Simulation summary

vdW-DF3-opt2 run on BeTe (space group F-43m), -0.5% uniaxial strain along [001] finished: elastic strain energy = 0.206 meV per atom, uniaxial stress σ (positive in tension) = -0.389 GPa
EAM (force field) run on FePtNi10 (space group C2/m), -2.4% uniaxial strain along [010], other dimensions held finished: elastic strain energy = 4.907 meV per atom, uniaxial stress σ (positive in tension) = -5.995 GPa
r²SCAN run on Cd6Te5Se (space group Cm), +0.75% biaxial strain in the (010) plane finished: elastic strain energy = 0.753 meV per atom, mean in-plane stress (negative in compression) = 0.474 GPa
r2SCAN+D3(BJ)-ATM run on antifluorite Li2O, +2.4% biaxial strain in the (110) plane, other dimensions held finished: elastic strain energy = 6.177 meV per atom, mean in-plane stress (negative in compression) = 4.986 GPa
PET-OMAD-S (machine-learned potential) run on wurtzite CdSe (space group P63mc), -0.8% biaxial strain in the (11-20) plane finished: elastic strain energy = 0.770 meV per atom, mean in-plane stress (negative in compression) = -0.532 GPa
MACE-MPA-0 (machine-learned potential) run on BaPt3 (space group R-3m), -1.5% uniaxial strain along [11-20] finished: elastic strain energy = 3.345 meV per atom, uniaxial stress σ (positive in tension) = -2.857 GPa
PET-OMAD-S (machine-learned potential) run on epsilon1-Cu3Ge, +3% biaxial strain in the (010) plane finished: elastic strain energy = 11.00 meV per atom, mean in-plane stress (negative in compression) = 4.723 GPa
r²SCAN run on SrCaZnAs2 (space group Cmc21), -0.8% biaxial strain in the (100) plane finished: elastic strain energy = 0.919 meV per atom, mean in-plane stress (negative in compression) = -0.740 GPa
rev-vdW-DF2 run on 2H-SnS2, -1.5% biaxial strain in the (0001) plane finished: elastic strain energy = 4.877 meV per atom, mean in-plane stress (negative in compression) = -2.249 GPa
r²SCAN run on Cd5STe4 (space group I-4), +3.38% shear strain between [001] and [110] finished: elastic strain energy = 2.448 meV per atom, σ_shear = 0.704 GPa
rigid-ion Morse (force field) run on delafossite ScCuO2 (space group R-3m), +1.5% biaxial strain in the (11-20) plane finished: elastic strain energy = 6.865 meV per atom, mean in-plane stress (negative in compression) = 5.582 GPa
CHGNet 0.3.0 (machine-learned potential) run on Ti2CuPd5 (space group I4/mmm), -1.2% biaxial strain in the (001) plane finished: elastic strain energy = 2.072 meV per atom, mean in-plane stress (negative in compression) = -1.949 GPa